Computed values

tetragonal Gd10S19 (space group P4_2/n) by DFT-r2SCAN => magnetic moment 0.0 μB/atom
monoclinic SrSn2Cl6·5H2O (space group C2/c) by r2SCAN + SOC => SOC-induced valence-band spin splitting 0.00 meV, k-linear spin-splitting coefficient of the valence band 0.00 eV Å, energy separation of the spin-split conduction bands 0.00 meV, spin-splitting parameter α of the conduction band 0.00 eV Å